formula  system  functional  remark  ΔEB(Ta 4f) relative to the same atom in the defect-free system [eV]
TaN(001)/a-HfO2/TaN(001) (+4.8 O/nm²)  Ta atom (bonded to 6 N at 1.85 to 2.66 Å; bonded to the added N; 0.3 Å outside the electrode's outer plane) at N on O's site (2.1 Å into the amorphous HfO2 from the electrode's outer plane) in a stack  LAK ΔSCF on r²SCAN geometries  atoms' shifts narrowly missed their lab check; one small model of the interface; the stack has a lower, rebuilt form; includes a wider rearrangement of the stack  0.28